DFT results

Calculations on MgRhPtAl (#216) with r2SCAN yield an interband part of Im ε(ω) at a photon energy of 3 eV of 10 and an interband part of Im ε(ω) at a photon energy of 5 eV of 5.8.
With r2SCAN, we obtain for SrZn$_{11}$Al (#12) an interband part of Im ε(ω) at a photon energy of 0.5 eV of 84, an interband part of Im ε(ω) at a photon energy of 0.75 eV of 77, an interband part of Im ε(ω) at a photon energy of 1 eV of 68, an interband part of Im ε(ω) at a photon energy of 1.25 eV of 55, an interband part of Im ε(ω) at a photon energy of 1.5 eV of 52 and an interband part of Im ε(ω) at a photon energy of 2 eV of 35.
Calculations on Sr2SnBi4 (P-4m2) with r²SCAN+rVV10 yield an interband part of Im ε(ω) at a photon energy of 0.5 eV of 24, an interband part of Im ε(ω) at a photon energy of 0.75 eV of 14, an interband part of Im ε(ω) at a photon energy of 1 eV of 11, an interband part of Im ε(ω) at a photon energy of 1.25 eV of 13, an interband part of Im ε(ω) at a photon energy of 1.5 eV of 10 and an interband part of Im ε(ω) at a photon energy of 2 eV of 11.
With r2SCAN, we obtain for Hf$_{5}$ZrN$_{6}$ (#12) an interband part of Im ε(ω) at a photon energy of 0.5 eV of 62, an interband part of Im ε(ω) at a photon energy of 0.75 eV of 15, an interband part of Im ε(ω) at a photon energy of 1 eV of 6.2, an interband part of Im ε(ω) at a photon energy of 1.25 eV of 3.2, an interband part of Im ε(ω) at a photon energy of 1.5 eV of 1.9 and an interband part of Im ε(ω) at a photon energy of 2 eV of 0.93.
Calculations on BaPd$_{2}$SnSb (#129) with r2SCAN yield an interband part of Im ε(ω) at a photon energy of 3 eV of 7.6 and an interband part of Im ε(ω) at a photon energy of 5 eV of 6.5.
With r2SCAN, we obtain for BaAg$_{6}$In$_{12}$ (#166) an interband part of Im ε(ω) at a photon energy of 0.5 eV of 164, an interband part of Im ε(ω) at a photon energy of 0.75 eV of 116, an interband part of Im ε(ω) at a photon energy of 1 eV of 71, an interband part of Im ε(ω) at a photon energy of 1.25 eV of 45, an interband part of Im ε(ω) at a photon energy of 1.5 eV of 32 and an interband part of Im ε(ω) at a photon energy of 2 eV of 15.
With r2SCAN, we obtain for SrCaGa$_{2}$Sn$_{2}$ (#194) an interband part of Im ε(ω) at a photon energy of 0.5 eV of 2.1, an interband part of Im ε(ω) at a photon energy of 0.75 eV of 3.8, an interband part of Im ε(ω) at a photon energy of 1 eV of 5.3, an interband part of Im ε(ω) at a photon energy of 1.25 eV of 8.3, an interband part of Im ε(ω) at a photon energy of 1.5 eV of 16 and an interband part of Im ε(ω) at a photon energy of 2 eV of 32.
Calculations on Sc$_{2}$MnZnC (#123) with r2SCAN yield an interband part of Im ε(ω) at a photon energy of 0.5 eV of 11, an interband part of Im ε(ω) at a photon energy of 0.75 eV of 18, an interband part of Im ε(ω) at a photon energy of 1 eV of 19, an interband part of Im ε(ω) at a photon energy of 1.25 eV of 15, an interband part of Im ε(ω) at a photon energy of 1.5 eV of 18 and an interband part of Im ε(ω) at a photon energy of 2 eV of 13.
Calculations on VCrB$_{4}$ (#71) with r2SCAN yield an interband part of Im ε(ω) at a photon energy of 0.5 eV of 68, an interband part of Im ε(ω) at a photon energy of 0.75 eV of 57, an interband part of Im ε(ω) at a photon energy of 1 eV of 39, an interband part of Im ε(ω) at a photon energy of 1.25 eV of 30, an interband part of Im ε(ω) at a photon energy of 1.5 eV of 24 and an interband part of Im ε(ω) at a photon energy of 2 eV of 20.
Calculations on TaPt$_{2}$Se$_{3}$ (#11) with r²SCAN+rVV10 yield an interband part of Im ε(ω) at a photon energy of 3 eV of 12 and an interband part of Im ε(ω) at a photon energy of 5 eV of 7.8.
With r2SCAN, we obtain for SmPdSn (#62) an interband part of Im ε(ω) at a photon energy of 0.5 eV of 33, an interband part of Im ε(ω) at a photon energy of 0.75 eV of 20, an interband part of Im ε(ω) at a photon energy of 1 eV of 19, an interband part of Im ε(ω) at a photon energy of 1.25 eV of 22, an interband part of Im ε(ω) at a photon energy of 1.5 eV of 18 and an interband part of Im ε(ω) at a photon energy of 2 eV of 12.
Calculations on Zr$_{6}$RhSe$_{2}$ (#189) with r2SCAN yield an interband part of Im ε(ω) at a photon energy of 3 eV of 13 and an interband part of Im ε(ω) at a photon energy of 5 eV of 8.3.
Calculations on YMoC2 (Pnma) with r2SCAN yield an interband part of Im ε(ω) at a photon energy of 0.5 eV of 54, an interband part of Im ε(ω) at a photon energy of 0.75 eV of 33, an interband part of Im ε(ω) at a photon energy of 1 eV of 18, an interband part of Im ε(ω) at a photon energy of 1.25 eV of 15, an interband part of Im ε(ω) at a photon energy of 1.5 eV of 21 and an interband part of Im ε(ω) at a photon energy of 2 eV of 18.
Calculations on Sr5CaBi4 (C2/m) with r²SCAN+rVV10 yield an interband part of Im ε(ω) at a photon energy of 0.5 eV of 1.9, an interband part of Im ε(ω) at a photon energy of 0.75 eV of 1.3, an interband part of Im ε(ω) at a photon energy of 1 eV of 1.6, an interband part of Im ε(ω) at a photon energy of 1.25 eV of 2.1, an interband part of Im ε(ω) at a photon energy of 1.5 eV of 2.6 and an interband part of Im ε(ω) at a photon energy of 2 eV of 7.9.
With r2SCAN, we obtain for Hf4NbC5 (R-3m) an interband part of Im ε(ω) at a photon energy of 3 eV of 11 and an interband part of Im ε(ω) at a photon energy of 5 eV of 10.
Calculations on Pd$_{9}$AuAl$_{2}$ (#123) with r2SCAN yield an interband part of Im ε(ω) at a photon energy of 0.5 eV of 128, an interband part of Im ε(ω) at a photon energy of 0.75 eV of 74, an interband part of Im ε(ω) at a photon energy of 1 eV of 42, an interband part of Im ε(ω) at a photon energy of 1.25 eV of 30, an interband part of Im ε(ω) at a photon energy of 1.5 eV of 26 and an interband part of Im ε(ω) at a photon energy of 2 eV of 18.
Calculations on Ag$_{2}$Au$_{3}$In$_{2}$ (#12) with r2SCAN yield an interband part of Im ε(ω) at a photon energy of 0.5 eV of 91, an interband part of Im ε(ω) at a photon energy of 0.75 eV of 56, an interband part of Im ε(ω) at a photon energy of 1 eV of 54, an interband part of Im ε(ω) at a photon energy of 1.25 eV of 41, an interband part of Im ε(ω) at a photon energy of 1.5 eV of 29 and an interband part of Im ε(ω) at a photon energy of 2 eV of 15.
With r2SCAN, we obtain for Ca$_{5}$Rh$_{2}$Zn$_{5}$ (#12) an interband part of Im ε(ω) at a photon energy of 0.5 eV of 76, an interband part of Im ε(ω) at a photon energy of 0.75 eV of 47, an interband part of Im ε(ω) at a photon energy of 1 eV of 27, an interband part of Im ε(ω) at a photon energy of 1.25 eV of 21, an interband part of Im ε(ω) at a photon energy of 1.5 eV of 16 and an interband part of Im ε(ω) at a photon energy of 2 eV of 12.
Calculations on Fe2Al (C2/m) with r2SCAN yield an interband part of Im ε(ω) at a photon energy of 3 eV of 13 and an interband part of Im ε(ω) at a photon energy of 5 eV of 6.8.
Calculations on ordered LaTe$_{0.25}$S$_{0.75}$ (#194) with r²SCAN+rVV10 yield an interband part of Im ε(ω) at a photon energy of 0.5 eV of 80, an interband part of Im ε(ω) at a photon energy of 0.75 eV of 33, an interband part of Im ε(ω) at a photon energy of 1 eV of 31, an interband part of Im ε(ω) at a photon energy of 1.25 eV of 14, an interband part of Im ε(ω) at a photon energy of 1.5 eV of 4.8 and an interband part of Im ε(ω) at a photon energy of 2 eV of 2.1.
With r2SCAN, we obtain for W$_{3}$Rh$_{5}$ (#65) an interband part of Im ε(ω) at a photon energy of 3 eV of 25 and an interband part of Im ε(ω) at a photon energy of 5 eV of 11.
With r2SCAN, we obtain for Ti$_{5}$Sb (#189) an interband part of Im ε(ω) at a photon energy of 0.5 eV of 49, an interband part of Im ε(ω) at a photon energy of 0.75 eV of 41, an interband part of Im ε(ω) at a photon energy of 1 eV of 48, an interband part of Im ε(ω) at a photon energy of 1.25 eV of 33, an interband part of Im ε(ω) at a photon energy of 1.5 eV of 27 and an interband part of Im ε(ω) at a photon energy of 2 eV of 26.
With r2SCAN, we obtain for CaRh$_{4}$Ga$_{6}$ (#187) an interband part of Im ε(ω) at a photon energy of 3 eV of 9.9 and an interband part of Im ε(ω) at a photon energy of 5 eV of 6.9.
With r2SCAN, we obtain for BaPtAuAl$_{5}$ (#44) an interband part of Im ε(ω) at a photon energy of 0.5 eV of 23, an interband part of Im ε(ω) at a photon energy of 0.75 eV of 31, an interband part of Im ε(ω) at a photon energy of 1 eV of 28, an interband part of Im ε(ω) at a photon energy of 1.25 eV of 24, an interband part of Im ε(ω) at a photon energy of 1.5 eV of 20 and an interband part of Im ε(ω) at a photon energy of 2 eV of 20.
Calculations on CaPd$_{2}$Al$_{9}$ (#141) with r2SCAN yield an interband part of Im ε(ω) at a photon energy of 3 eV of 16 and an interband part of Im ε(ω) at a photon energy of 5 eV of 5.8.
With r2SCAN, we obtain for AuSn$_{4}$Sb (#63) an interband part of Im ε(ω) at a photon energy of 3 eV of 11 and an interband part of Im ε(ω) at a photon energy of 5 eV of 3.9.
With r2SCAN, we obtain for ScNi (Cmcm) an interband part of Im ε(ω) at a photon energy of 0.5 eV of 38, an interband part of Im ε(ω) at a photon energy of 0.75 eV of 33, an interband part of Im ε(ω) at a photon energy of 1 eV of 34, an interband part of Im ε(ω) at a photon energy of 1.25 eV of 30, an interband part of Im ε(ω) at a photon energy of 1.5 eV of 25 and an interband part of Im ε(ω) at a photon energy of 2 eV of 19.
With r2SCAN, we obtain for La$_{2}$Ir$_{3}$ZnAl$_{4}$ (#115) an interband part of Im ε(ω) at a photon energy of 0.5 eV of 62, an interband part of Im ε(ω) at a photon energy of 0.75 eV of 42, an interband part of Im ε(ω) at a photon energy of 1 eV of 30, an interband part of Im ε(ω) at a photon energy of 1.25 eV of 24, an interband part of Im ε(ω) at a photon energy of 1.5 eV of 26 and an interband part of Im ε(ω) at a photon energy of 2 eV of 17.
With r2SCAN, we obtain for Ta$_{2}$Pd$_{3}$Pt$_{2}$ (#12) an interband part of Im ε(ω) at a photon energy of 0.5 eV of 33, an interband part of Im ε(ω) at a photon energy of 0.75 eV of 24, an interband part of Im ε(ω) at a photon energy of 1 eV of 22, an interband part of Im ε(ω) at a photon energy of 1.25 eV of 22, an interband part of Im ε(ω) at a photon energy of 1.5 eV of 23 and an interband part of Im ε(ω) at a photon energy of 2 eV of 24.
Calculations on Mg8Pd2Ga (Cm) with r2SCAN yield an interband part of Im ε(ω) at a photon energy of 3 eV of 7.0 and an interband part of Im ε(ω) at a photon energy of 5 eV of 2.6.
With r2SCAN, we obtain for La$_{2}$PdAuGe$_{2}$ (#187) an interband part of Im ε(ω) at a photon energy of 3 eV of 9.8 and an interband part of Im ε(ω) at a photon energy of 5 eV of 8.3.
With r²SCAN+rVV10, we obtain for CuSb$_{2}$ (#164) an interband part of Im ε(ω) at a photon energy of 0.5 eV of 68, an interband part of Im ε(ω) at a photon energy of 0.75 eV of 57, an interband part of Im ε(ω) at a photon energy of 1 eV of 54, an interband part of Im ε(ω) at a photon energy of 1.25 eV of 56, an interband part of Im ε(ω) at a photon energy of 1.5 eV of 50 and an interband part of Im ε(ω) at a photon energy of 2 eV of 25.